{"formula": "an α-In2Se3-type monolayer of Ga2Se2Te (Se-Ga-Se-Ga-Te from the bottom)", "case": "relaxed from a polar start, fourfold metal below and sixfold above", "xc": "r²SCAN+rVV10", "remark": "not checked against measurements; another form is lower than the polar one", "vertical distance between the topmost and bottommost atoms [Å]": 6.41, "z_X,mid − (z_M1 + z_M2)/2 [Å]": 0.381, "2D electric polarization along the upward surface normal [pC/m]": -6.95, "vacuum-to-vacuum electrostatic potential step (top minus bottom) [V]": -0.785}